| Formula | Symmetry | Method | Result |
|---|---|---|---|
| MgRu2Al10 | Cmcm | DFT-r2SCAN | interband imaginary permittivity ε″ at 0.5 eV 64; interband imaginary permittivity ε″ at 0.75 eV 42; interband imaginary permittivity ε″ at 1 eV 34; interband imaginary permittivity ε″ at 1.25 eV 32; interband imaginary permittivity ε″ at 1.5 eV 29; interband imaginary permittivity ε″ at 2 eV 28 |
| CaAuIn4 | Cmcm | DFT-r2SCAN | interband imaginary permittivity ε″ at 0.5 eV 103; interband imaginary permittivity ε″ at 0.75 eV 67; interband imaginary permittivity ε″ at 1 eV 51; interband imaginary permittivity ε″ at 1.25 eV 47; interband imaginary permittivity ε″ at 1.5 eV 39; interband imaginary permittivity ε″ at 2 eV 25 |
| Ag4BiSb | F-43m | DFT-r2SCAN | interband imaginary permittivity ε″ at 3 eV 15; interband imaginary permittivity ε″ at 5 eV 4.6 |
| ZnTi6N4 | Cmcm | DFT-r2SCAN | interband imaginary permittivity ε″ at 0.5 eV 63; interband imaginary permittivity ε″ at 0.75 eV 48; interband imaginary permittivity ε″ at 1 eV 35; interband imaginary permittivity ε″ at 1.25 eV 29; interband imaginary permittivity ε″ at 1.5 eV 24; interband imaginary permittivity ε″ at 2 eV 20 |
| BaCu6P2 | P4/mmm | DFT-r2SCAN | interband imaginary permittivity ε″ at 3 eV 9.1; interband imaginary permittivity ε″ at 5 eV 6.3 |
| Mg3Ag7In2 | I4/mmm | DFT-r2SCAN | interband imaginary permittivity ε″ at 3 eV 9.2; interband imaginary permittivity ε″ at 5 eV 2.2 |
| SrMg3Cu | Pm-3m | DFT-r2SCAN | interband imaginary permittivity ε″ at 0.5 eV 19; interband imaginary permittivity ε″ at 0.75 eV 12; interband imaginary permittivity ε″ at 1 eV 15; interband imaginary permittivity ε″ at 1.25 eV 25; interband imaginary permittivity ε″ at 1.5 eV 23; interband imaginary permittivity ε″ at 2 eV 22 |
| NbPdAu2 | P4/mmm | DFT-r2SCAN | interband imaginary permittivity ε″ at 0.5 eV 53; interband imaginary permittivity ε″ at 0.75 eV 43; interband imaginary permittivity ε″ at 1 eV 42; interband imaginary permittivity ε″ at 1.25 eV 42; interband imaginary permittivity ε″ at 1.5 eV 33; interband imaginary permittivity ε″ at 2 eV 20 |
| ZrPt12In3 | P4/mmm | DFT-r2SCAN | interband imaginary permittivity ε″ at 3 eV 18; interband imaginary permittivity ε″ at 5 eV 7.6 |
| Ta3W13 | Amm2 | DFT-r2SCAN | interband imaginary permittivity ε″ at 3 eV 20; interband imaginary permittivity ε″ at 5 eV 19 |
| YMgAl3 | Cmcm | DFT-r2SCAN | interband imaginary permittivity ε″ at 3 eV 21; interband imaginary permittivity ε″ at 5 eV 4.7 |
| PbSn3Se4 | Cmmm | r²SCAN+rVV10 | interband imaginary permittivity ε″ at 3 eV 22; interband imaginary permittivity ε″ at 5 eV 4.1 |